Computed values

formula & symmetry & functional & result \\
\hline
monoclinic RbMgCoCl$_5$ & C2/c, monoclinic & r2SCAN+U+rVV10 & energy above the convex hull 44 meV/atom; D$_{calc}$ 2.77 g cm⁻³ \\
tetragonal Ca$_2$NiIr$_3$Sb$_4$ & P$\bar{4}$m2, tetragonal & DFT-r2SCAN & bare intraband plasma frequency ħω_p 3.87 eV; lowest of the three principal unscreened plasma energies 2.09 eV; ħω of the lowest plasmon 16.99 eV; plasmonic figure of merit −ε′/ε″ at 633 nm 0.31; solar absorptance of an opaque sample 43 %; light transmittance τ$_v$ of a 10 nm layer 41 % \\
orthorhombic Pt$_5$Zn$_2$Si & Pbam, orthorhombic & DFT-r2SCAN & spectral reflectance R(λ) at 450 nm 55 %; spectral reflectance R(λ) at 550 nm 62 %; spectral reflectance R(λ) at 633 nm 65 %; spectral reflectance R(λ) at 650 nm 67 % \\
monoclinic Rb$_2$MoCl$_2$F$_4$ & C2/m, monoclinic & r2SCAN+U & mean atomic spin moment of molybdenum including its induced spin density 2 μ_B \\
Ca4PtCu & C2/c & DFT-r2SCAN & color coordinate L* 86; CIE 1976 a* coordinate -5; colour coordinate b* 16; C* value in CIELAB color space 17 \\
orthorhombic Zn$_{11}$In$_3$ & Immm, orthorhombic & DFT-r2SCAN & Zn-3d N(E$_F$) per eV per Zn atom 0.008; In-5s N(E$_F$) per eV per In atom 0.096; In-5p N(E$_F$) per eV per In atom 0.44 \\
hexagonal Mg$_3$Al$_5$ & P6$_3$/mmc, hexagonal & DFT-r2SCAN & interband contribution to ε$_2$ at 0.5 eV 180; interband contribution to ε$_2$ at 0.75 eV 155; interband contribution to ε$_2$ at 1 eV 111; interband contribution to ε$_2$ at 1.25 eV 81; interband contribution to ε$_2$ at 1.5 eV 48; interband contribution to ε$_2$ at 2 eV 24 \\
monoclinic MgZn(SO$_4$)$_2$ & P2$_1$/c, monoclinic & DFT-r2SCAN & linear pressure coefficient of E$_g$ 85.3 meV/GPa; calculated volumetric deformation potential of the energy gap -6.09 eV; calculated V(∂E$_g$^dir/∂V) -7.59 eV; bulk modulus 71.4 GPa \\